Calculated properties

Crystal & Case & Functional & Remark & Result \\
\hline
hexagonal boron nitride & carbon substitutional on nitrogen complexed with a carbon substitutional on nitrogen, at the measured lattice, charge +1, spin 1/2, about C2v symmetry, nucleus: B with 1 N at 1.42 Å and 2 C at 1.51 Å, 1.51 Å from the atom with the most spin & DD-PBE0 on HSE06 geometries & - & isotropic component of the boron-11 hyperfine interaction -17.3 MHz; ¹¹B anisotropic hyperfine constant b (A∥ = a + 2b) 2.92 MHz; e²qQ/h for ¹¹B 4.24 MHz; site spin magnetisation (Voronoi-cell integration) 0.065 electrons \\
non-crystalline In–Ga–Zn oxide with [In]:[Ga]:[Zn] = 3:2:1 & O atom (bonded to 3 In and 1 Zn; 2.98 Å from the defect) at an O vacancy (charge +2; the missing O was bonded to 2 In, 1 Ga and 1 Zn; nearest metals In at 2.4 Å, In at 2.5 Å, Ga at 2.6 Å, Zn at 2.9 Å and Zn at 3.0 Å) & DFT-r2SCAN & such values missed their lab check; a learned potential made the glass & nuclear quadrupole coupling constant C_Q of ¹⁷O -3.51 MHz; EFG asymmetry parameter η 0.63 \\